Calculated properties

[HSE06] LuNiIn2 [Cmcm]: V/N = 20 Å3/atom
[PBEsol] KCdBiCl6 [P312], (11-20) surface, 3.5 Å film: surface energy γ = 0.2 J/m^2
[HISS] (100)-oriented MgNb2S4 surface [Pnnm], 5.7 Å film: computed direct gap Eg,dir = 0.796 eV
[r²SCAN+rVV10] (10-10)-oriented Nb2CuAl3 surface [P6_3/mmc], 8.8 Å film: computed band gap = 0.0 eV
[LDA] (110)-oriented ScAg8Zn2 surface [C2/m], 4.0 Å film: vacuum work function = 4.5 eV
[r²SCAN] (100)-oriented RhPd4Ni4 surface [I4/mmm], 7.9 Å film: surface energy γ = 1.9 J/m^2
[N12-SX] CdZn4Se3Te2 [Imm2]: computed direct gap Eg,dir = 1.868 eV
[r²SCAN+rVV10] K2CN2 (potassium cyanamide) [C2/m], Ba_K defect, 1 in 14: energy of substitution = 1.0 eV
[r²SCAN] Ti2FeIn, (110)-oriented film, about 8 Å thick (on the ordered crystal's own axes), with Al for the outermost In: electronic DOS in a window of about ±0.2 eV centered on the Fermi energy = 0.912 states/eV per atom
[HSE06] (110)-oriented Au2AgZn surface [P4/mmm], 8.3 Å film: vacuum work function = 4.5 eV
[PBEsol] HfPd2P2 [P-3m1]: electronic DOS in a window of about ±0.2 eV centered on the Fermi energy = 0.618 states/eV per atom
[r²SCAN] (100)-oriented In2Te surface [Cmcm], 4.3 Å film: computed band gap = 0.0 eV
[r²SCAN] NiTe (nickel(II) telluride) [I4/m], (100) slab, 4.5 Å film: electronic DOS in a window of about ±0.2 eV centered on the Fermi energy = 0.895 states/eV per atom
[r²SCAN] Rh4NiAuGa2 [P4/mmm], Ge substituting for Ga (next to 4 Ni and 8 Rh), 1 in 8: electronic DOS in a window of about ±0.4 eV centered on the Fermi energy = 0.773 states/eV per atom, spin polarization ratio near the Fermi energy = -17.11 %, total spin magnetic moment of the cell = 8.705 Bohr magnetons, highest spin moment of any atom = 1.011 Bohr magnetons
[r²SCAN] La2Lu4IrTe2 [Amm2] (remark: doubtful: the cell and its end members may not have kept one structure): enthalpy of mixing ΔH_mix from the P-62m end members La6IrTe2 and Lu6IrTe2 = 132.8 meV/atom
[PBEsol+SOC] FeN4 (iron tetranitride) [P-1], (110) slab, 3.6 Å film (remark: doubtful: it includes the strain energy of another functional's geometry): surface energy γ = -0.1 J/m^2
[PBEsol+SOC] EuCrO4 [I4_1/amd]: highest spin moment of any atom = 6.252 Bohr magnetons, magnitude of the largest atomic orbital magnetic moment = 0.672 Bohr magnetons
[optPBE-vdW] IrCuO3 [C2/m] (remark: doubtful: it includes the strain energy of another functional's geometry): formation enthalpy = -0.8 eV/atom
[r²SCAN] ScZrRh6 [P4/mmm]: V/N = 15 Å3/atom
[r²SCAN] (010)-oriented Pd7In3 surface [C2/m], 8.2 Å film: vacuum work function = 4.5 eV
[r²SCAN] TiRu3P2 [Pmc2_1], neutral Ru_P defect (next to 8 Ru and 1 Ti), 24-atom cell, from the pure elements: formation energy = 3.6 eV
[LDA] In3GaO6 [R-3], Si_Ga defect (site 1 of 2), 1 in 4 (remark: doubtful: it includes the strain energy of another functional's geometry): energy of substitution = -2.0 eV
[PBEsol] Ta5Mo [P-3m1]: V/N = 17 Å3/atom
[r²SCAN] (11-20)-oriented HgGaSbTe surface [R3m], 11.1 Å film: ⟨dNN⟩ = 2.666 Å, z_max − z_min of the slab's atomic positions = 9.524 Å, shortest interatomic distance d_min = 2.595 Å
[r²SCAN] Sn3Cd2S5 [C2/m]: computed band gap = 0.3 eV
[HSE12s+SOC] (010)-oriented In2SnTeO8 surface [Cmmm], 10.5 Å film: CBM depth below vacuum = 5.7 eV
[r²SCAN] Ba6AgN [R-3], neutral C_i defect, 32-atom cell: electronic DOS in a window of about ±0.4 eV centered on the Fermi energy = 1.060 states/eV per atom
[r²SCAN] NiCu2Al [Cm], neutral Cu-on-Ni antisite, 36-atom cell, from the pure elements: formation energy = 0.2 eV
[rev-vdW-DF2] (001)-oriented PbTe2 surface [Pnnm], 9.5 Å film: CBM depth below vacuum = 4.0 eV
[LDA] AuGaBrI3 [P1], 2D form, 1 layer: CBM effective mass = 1.62 m0
[HSE06] HfWN [P3m1]: electronic DOS in a window of about ±0.4 eV centered on the Fermi energy = 0.292 states/eV per atom
[MS1] SnPtSe4 [P-3m1], neutral V_Pt defect, 48-atom cell, from the pure elements (remark: doubtful: it includes the strain energy of another functional's geometry): formation energy = 3.2 eV